Computed values

formula; symmetry; system; theory; remark; result; lab value
Mg4Al; Immm; -; HSE12s; -; density of states within about 0.2 eV of the Fermi level 0.344 states/eV per atom; -
KNa2VO8; I-42m; -; r²SCAN; -; computed band gap 1.61 eV; -
MgY2S3; P-3m1; -; SevenNet-l3i5 (machine-learned potential); -; "shear modulus (Hill average) 28.96 GPa; Young's modulus (Hill average) 77.13 GPa; elastic constant C11 106.9 GPa; elastic constant C12 54.50 GPa; elastic constant C13 63.70 GPa; elastic constant C33 111.8 GPa"; -
LaHBrI; R3m; at 1 GPa; SevenNet-l3i5+D3(BJ) (machine-learned potential); -; volume 26.3 Å³ per atom; -
BeCu2Cl4; I-42m; at 8 GPa; PET-OMat-S (machine-learned potential); without LO-TO splitting; highest zone-center phonon frequency 580 cm⁻¹; -
TiS; P-6m2; -; HSE; doubtful: it includes the strain energy of another functional's geometry; formation energy -1.64 eV per atom; TiS (P63/mmc): formation enthalpy = -65 kcal/mol (298 K)
Sr2PdPtGe6; Amm2; -; optB88-vdW; -; density of states within about 0.2 eV of the Fermi level 0.370 states/eV per atom; -
RhAg5; P4/mmm; -; DFT-LDA; -; formation energy 0.12 eV per atom; -